Simulation summary

Crystal  Space group  Theory  Result
RbNi(CN)₂Br  I4/mmm, no. 139  r²SCAN  mean Bader charge (Rb) 0.89 e; mean Bader charge (Ni) 1.03 e; mean Bader charge (C) 0.85 e; mean Bader charge (N) -1.47 e; mean Bader charge (Br) -0.69 e
La₆CoNiIn₂  P1̄, no. 2  r²SCAN  mean Bader charge (La) 1.07 e; mean Bader charge (Co) -1.38 e; mean Bader charge (Ni) -1.32 e; mean Bader charge (In) -1.87 e
Ag₅Cu₃F₁₂  P6̄2m, no. 189  r2SCAN+U  mean Bader charge (Ag) 0.91 e; mean Bader charge (Cu) 1.43 e; mean Bader charge (F) -0.73 e
CaSc₂Mg  P4mm, no. 99  r²SCAN  mean Bader charge (Ca) 1.11 e; mean Bader charge (Mg) -0.88 e
Cu₂InTeS₂  Cc, no. 9  r²SCAN  mean Bader charge (Cu) 0.46 e; mean Bader charge (In) 1.16 e; mean Bader charge (Te) -0.35 e; mean Bader charge (S) -0.86 e
Ba₃CaSb₂O₉  P3̄m1, no. 164  r²SCAN  mean Bader charge (Ba) 1.59 e; mean Bader charge (Ca) 1.57 e; mean Bader charge (Sb) 3.01 e; mean Bader charge (O) -1.37 e
BaBi₂CoO₂(PO₄)₂  P2₁/c, no. 14  r2SCAN+U  mean Bader charge (Ba) 1.69 e; mean Bader charge (Bi) 2.02 e; mean Bader charge (Co) 1.47 e; mean Bader charge (P) 3.86 e; mean Bader charge (O) -1.49 e
BaSr₂Mg  I4/mmm, no. 139  r²SCAN  mean Bader charge (Ba) 0.76 e; mean Bader charge (Sr) 0.33 e; mean Bader charge (Mg) -1.43 e
NiCr7O12  R3c  r2SCAN+U  mean Bader charge (Ni) 1.36 e; mean Bader charge (Cr) 1.89 e; mean Bader charge (O) -1.22 e
C₁₂H₁₂Br₄O₂  C2/c, no. 15  r2SCAN+rVV10  mean Bader charge (C) 0.17 e; mean Bader charge (H) 0.05 e; mean Bader charge (O) -1.10 e; mean Bader charge (Br) -0.12 e
LaPt₃Ga₄  P4/mmm, no. 123  r²SCAN  mean Bader charge (La) 1.70 e; mean Bader charge (Pt) -1.37 e; mean Bader charge (Ga) 0.61 e
ScMgRhPd  F-43m  r²SCAN  mean Bader charge (Sc) 1.60 e; mean Bader charge (Mg) 1.57 e; mean Bader charge (Rh) -1.68 e; mean Bader charge (Pd) -1.48 e
BiAlSe3  Ama2  r2SCAN+rVV10  mean Bader charge (Bi) 1.18 e; mean Bader charge (Al) 2.20 e; mean Bader charge (Se) -1.13 e
La₃PtSn₃  C2/m, no. 12  r²SCAN  mean Bader charge (La) 1.39 e; mean Bader charge (Pt) -1.56 e; mean Bader charge (Sn) -0.87 e
Ba₃Ca(CN₂)N₂  Pnma, no. 62  r²SCAN  mean Bader charge (Ba) 1.36 e; mean Bader charge (Ca) 1.43 e; mean Bader charge (C) 1.58 e; mean Bader charge (N) -1.77 e
Ni₈Pt  I4/mmm, no. 139  r²SCAN  mean Bader charge (Ni) 0.09 e; mean Bader charge (Pt) -0.68 e
TlAgZrCl₆  P3̄1c, no. 163  r2SCAN+rVV10  mean Bader charge (Tl) 0.80 e; mean Bader charge (Ag) 0.65 e; mean Bader charge (Zr) 2.46 e; mean Bader charge (Cl) -0.65 e
ScRh₃  I4/mmm, no. 139  r²SCAN  mean Bader charge (Sc) 1.60 e; mean Bader charge (Rh) -0.53 e
Ca₆Cr₂N₆H  R3̄, no. 148  r²SCAN  mean Bader charge (Ca) 1.45 e; mean Bader charge (Cr) 1.21 e; mean Bader charge (N) -1.72 e; mean Bader charge (H) -0.80 e
GdErH₂Br₄  P6̄m2, no. 187  r2SCAN+rVV10  mean Bader charge (Gd) 1.90 e; mean Bader charge (Er) 1.96 e; mean Bader charge (H) -0.62 e; mean Bader charge (Br) -0.66 e
Cs2Yb2BiP  P4mm  r2SCAN+rVV10  mean Bader charge (Cs) 0.65 e; mean Bader charge (Yb) 1.28 e; mean Bader charge (Bi) -1.85 e; mean Bader charge (P) -2.00 e
C₁₄H₉IN₄O₂  P1̄, no. 2  r2SCAN+rVV10  mean Bader charge (C) 0.09 e; mean Bader charge (H) 0.10 e; mean Bader charge (O) -0.50 e; mean Bader charge (N) -0.32 e; mean Bader charge (I) 0.15 e
CsRbWSe₄  P2₁/m, no. 11  r2SCAN+rVV10  mean Bader charge (Cs) 0.82 e; mean Bader charge (Rb) 0.81 e; mean Bader charge (W) 1.47 e; mean Bader charge (Se) -0.78 e
beta-LiErO₂  -  r²SCAN  mean Bader charge (Li) 0.89 e; mean Bader charge (Er) 2.14 e; mean Bader charge (O) -1.52 e